HISS gives the (110) surface of Sr4Mg3Ag (P4/mmm) (8.6 Å film) a density of states within about 0.2 eV of the Fermi level of 0.732 states/eV per atom.

vdW-DF3-opt2 gives the tetragonal La3Ni2N3P2 (100) surface (I4/mmm) (5.7 Å thick layer) a density of states within about 0.2 eV of the Fermi level of 0.558 states/eV per atom.

TM predicts that the orthorhombic Cu-Zn-Al compound Cu2ZnAl2 (100) surface (Pmmn) (8.1 Å thick layer) has a density of states within about 0.2 eV of the Fermi level of 0.355 states/eV per atom.

DFT (PBEsol) predicts that the (100) surface of BaAl2Ge2 (I4/mmm) (4.3 Å film) (remark: doubtful) has a density of states within about 0.2 eV of the Fermi level of 0.741 states/eV per atom.

hybrid DFT (HSE06) predicts that the tetragonal Mo-Ir-Al compound MoIr2Al (110) surface (P4/mmm) (6.0 Å thick layer) has a density of states within about 0.2 eV of the Fermi level of 0.685 states/eV per atom.

DFT (PBEsol) predicts that the (010) surface of Mo6Ag (Fmmm) (10.9 Å film) has a density of states within about 0.2 eV of the Fermi level of 0.766 states/eV per atom.

DFT (PBEsol) gives the (11-20) surface of Ta3NbC2N2 (P-6m2) (4.5 Å film) a density of states within about 0.2 eV of the Fermi level of 0.763 states/eV per atom.

hybrid DFT (HSE06) gives the hexagonal Ti-Ga-Sn compound Ti4GaSn (11-20) surface (P-6m2) (4.6 Å thick layer) a density of states within about 0.2 eV of the Fermi level of 0.789 states/eV per atom.

DFT (PBEsol) gives the (100) surface of orthorhombic hafnium ruthenium silicide (HfRuSi) (Pnma) (9.5 Å thick layer) a density of states within about 0.2 eV of the Fermi level of 0.748 states/eV per atom.

hybrid DFT (HSE06) predicts that V2WMo2 (R-3m) has a density of states within about 0.2 eV of the Fermi level of 0.457 states/eV per atom.

HSE12 gives the (100) surface of V7Ru (I4/mmm) (4.2 Å film) a density of states within about 0.2 eV of the Fermi level of 0.936 states/eV per atom.

HSEsol predicts that ZrNiGe (P4/nmm) has a density of states within about 0.2 eV of the Fermi level of 0.323 states/eV per atom.

HISS predicts that the (110) surface of Rb4Hg2O (C2/m) (4.1 Å film) has a density of states within about 0.2 eV of the Fermi level of 0.615 states/eV per atom.

DFT (r2SCAN) gives a (010) film of Ta2NbAsP2 (about 15 Å thick ({10-10} on the underlying hexagonal axes), with W for the outermost Ta) a density of states within about 0.2 eV of the Fermi level of 0.473 states/eV per atom.

r2SCAN+rVV10 gives the tetragonal Sc-Zr-Cu compound Sc4ZrCu5 (101) surface (P4/mmm) (12.6 Å thick layer) a density of states within about 0.2 eV of the Fermi level of 0.853 states/eV per atom.

rVV10 predicts that a nanosheet of monoclinic TaMoS2Se2 (P2/m) (thickness 1 layer) has a density of states within about 0.2 eV of the Fermi level of 0.577 states/eV per atom.

DFT (r2SCAN) predicts that hexagonal titanium zinc nitride (Ti3ZnN) (P63/mmc) has a density of states within about 0.2 eV of the Fermi level of 0.366 states/eV per atom.

r2SCAN+SOC predicts that orthorhombic hafnium phosphide (Hf3P) (Cmcm) has a density of states within about 0.2 eV of the Fermi level of 0.535 states/eV per atom.

DFT (r2SCAN) predicts that the (110) surface of Ca2Ag (Pnma) (7.1 Å film) has a density of states within about 0.2 eV of the Fermi level of 0.816 states/eV per atom.

r2SCAN+SOC gives the tetragonal Mg-La-Cu-Al compound MgLaCu2Al (100) surface (I-4m2) (6.2 Å thick layer) (remark: doubtful) a density of states within about 0.2 eV of the Fermi level of 0.865 states/eV per atom.

hybrid DFT (HSE06) gives NiAlNO (P4/nmm) a density of states within about 0.2 eV of the Fermi level of 0.208 states/eV per atom.

HSE06+D3(BJ) predicts that a nanosheet of monoclinic tantalum tungsten molybdenum sulfide (Ta2WMo2S10) (Cm) (thickness 1 layer) has a density of states within about 0.2 eV of the Fermi level of 0.231 states/eV per atom.

DFT (PBEsol) predicts that the (101) surface of MnFe2Ni3 (P4/mmm) (9.5 Å film) has a density of states within about 0.2 eV of the Fermi level of 1.050 states/eV per atom, a spin polarisation near the Fermi level of -16.81 % and a largest spin moment on one atom of 3.234 μB.

r2SCAN+SOC predicts that the tetragonal Ca-Mg-Au compound Ca2MgAu (110) surface (P4/mmm) (10.2 Å thick layer) (remark: doubtful) has a density of states within about 0.2 eV of the Fermi level of 0.743 states/eV per atom.

DFT (r2SCAN) predicts that tetragonal hafnium tantalum germanide (HfTa2Ge2) (P4/mbm) has a density of states within about 0.2 eV of the Fermi level of 0.221 states/eV per atom.

BEEF-vdW predicts that the (100) surface of tetragonal nickel gallium arsenide (Ni7GaAs2) (I4/mmm) (3.6 Å thick layer) (remark: doubtful: the cells may differ in a second way, such as a distortion that only some of them made, so their differences needn't come from the stated change) has a density of states within about 0.2 eV of the Fermi level of 0.980 states/eV per atom.

DFT (PBEsol) predicts that the orthorhombic Ca-Ir-Ga compound CaIrGa4 (001) surface (Pmma) (13.8 Å thick layer) has a density of states within about 0.2 eV of the Fermi level of 0.399 states/eV per atom.

HISS predicts that the (100) surface of tetragonal calcium manganese iron silicide (CaMnFeSi2) (I-4m2) (5.8 Å thick layer) has a density of states within about 0.2 eV of the Fermi level of 0.244 states/eV per atom, a spin polarisation near the Fermi level of 21.99 % and a largest spin moment on one atom of 3.939 μB.

hybrid DFT (HSE06) predicts that the (110) surface of YAuAgIn (F-43m) (9.7 Å film) has a density of states within about 0.2 eV of the Fermi level of 0.421 states/eV per atom.

hybrid DFT (HSE06) predicts that the tetragonal Ru-Ir-Cu-Al compound RuIrCuAl (110) surface (P4mm) (4.0 Å thick layer) has a density of states within about 0.2 eV of the Fermi level of 0.519 states/eV per atom.

rMS-RPBEl predicts that a nanosheet of monoclinic iron nickel selenide (FeNiSe4) (C2/m) (thickness 1 layer) has a density of states within about 0.2 eV of the Fermi level of 0.344 states/eV per atom, a spin polarisation near the Fermi level of -43.59 % and a largest spin moment on one atom of 1.569 μB.

DFT (r2SCAN) gives the (0001) surface of rhombohedral lanthanum palladium boride (La2Pd6B) (R-3m) (10.3 Å thick layer) a density of states within about 0.2 eV of the Fermi level of 0.302 states/eV per atom.